DFT results

When Y3PdCu2 (#65) is calculated with r2SCAN, the shortest Y–Cu bond length is 3.00 Å and the shortest Y–Pd bond length is 3.01 Å. We ran r2SCAN on TlAlF4 (#123) and found that its shortest Al–F bond length is 1.77 Å and its shortest Tl–F bond length is 2.93 Å. When ZrTi6Sb6 (#191) is calculated with r2SCAN, the shortest Ti–Sb bond length is 2.83 Å and the shortest Zr–Sb bond length is 2.90 Å. When Fr2KDyCl6 (#225) is calculated with r2SCAN+rVV10, the shortest Dy–Cl bond length is 2.61 Å, the shortest K–Cl bond length is 2.94 Å and the shortest Fr–Cl bond length is 3.93 Å. When Pd3AuSn2Sb6 (#148) is calculated with r2SCAN, the shortest Pd–Sb bond length is 2.68 Å, the shortest Pd–Sn bond length is 2.72 Å and the shortest Au–Sb bond length is 2.79 Å. We ran r2SCAN on Ca2IrPt3Sn4 (#115) and found that its shortest Pt–Sn bond length is 2.60 Å, its shortest Ir–Sn bond length is 2.65 Å and its shortest Ca–Sn bond length is 3.35 Å. We ran r2SCAN+U on Li2MnCr2Ti2(PO4)6 (#2) and found that its shortest P–O bond length is 1.50 Å, its shortest Ti–O bond length is 1.89 Å, its shortest Cr–O bond length is 1.92 Å, its shortest Li–O bond length is 2.00 Å and its shortest Mn–O bond length is 2.20 Å. We ran r2SCAN+rVV10 on Na6SrCl8 (#225) and found that its shortest Na–Cl bond length is 2.82 Å and its shortest Sr–Cl bond length is 2.83 Å. When K2MgRuH6 (#164) is calculated with r2SCAN, the shortest Ru–H bond length is 1.73 Å, the shortest Mg–H bond length is 2.04 Å and the shortest K–H bond length is 2.76 Å. When Ag4Au3Ga (#71) is calculated with r2SCAN, the shortest Ag–Au bond length is 2.79 Å, the shortest Au–Ga bond length is 2.79 Å and the nearest-neighbour spacing d(Ag–Ag) is 2.82 Å. When La6AlTe2 (#189) is calculated with r2SCAN+rVV10, the shortest La–Al bond length is 3.10 Å and the shortest La–Te bond length is 3.32 Å. We ran r2SCAN on Pd2CuAl (#123) and found that its shortest Pd–Al bond length is 2.60 Å and its shortest Pd–Cu bond length is 2.62 Å. When Cs2Tl3Pb (C2/c) is calculated with r2SCAN, the shortest Tl–Pb bond length is 3.20 Å, the nearest-neighbour spacing d(Tl–Tl) is 3.23 Å and the shortest Cs–Tl bond length is 3.93 Å. When Ba2(O2)F2 (#14) is calculated with r2SCAN, the nearest-neighbour spacing d(O–O) is 1.49 Å and the shortest Ba–F bond length is 2.60 Å. When SrCuIn (C2/m) is calculated with r2SCAN, the nearest-neighbour spacing d(Cu–Cu) is 2.54 Å, the shortest Cu–In bond length is 2.74 Å and the shortest Sr–Cu bond length is 3.18 Å. When CuAgZn2 (P4/mmm) is calculated with r2SCAN, the shortest Ag–Zn bond length is 2.67 Å and the shortest Cu–Zn bond length is 2.67 Å. When YSc2SiC (#123) is calculated with r2SCAN, the shortest Sc–C bond length is 2.23 Å, the shortest Y–C bond length is 2.38 Å and the shortest Y–Si bond length is 3.15 Å. When TlAgCa2Br6 (#146) is calculated with r2SCAN+rVV10, the shortest Ca–Br bond length is 2.85 Å, the shortest Ag–Br bond length is 2.86 Å and the shortest Tl–Br bond length is 3.16 Å. We ran r2SCAN on LaCoGeN (P4/nmm) and found that its shortest Ge–N bond length is 1.93 Å, its shortest Co–Ge bond length is 2.30 Å and its shortest La–N bond length is 2.43 Å. When TaNb6Mo2 (#12) is calculated with r2SCAN, the shortest Nb–Mo bond length is 2.77 Å, the nearest-neighbour spacing d(Nb–Nb) is 2.78 Å and the shortest Ta–Mo bond length is 2.79 Å. When Sc4HfIn5 (P4/mmm) is calculated with r2SCAN, the shortest Hf–In bond length is 3.12 Å and the shortest Sc–In bond length is 3.13 Å. We ran r2SCAN+U on CUBICON-type Na3VP3O9N and found that its shortest P–O bond length is 1.50 Å, its shortest P–N bond length is 1.73 Å, its shortest V–O bond length is 2.00 Å and its shortest Na–O bond length is 2.32 Å. When SrAu4Si (#63) is calculated with r2SCAN, the shortest Au–Si bond length is 2.46 Å and the shortest Sr–Au bond length is 3.14 Å. We ran r2SCAN on CuAu6Zn2 (P42/mnm) and found that its shortest Cu–Au bond length is 2.64 Å and its shortest Au–Zn bond length is 2.72 Å.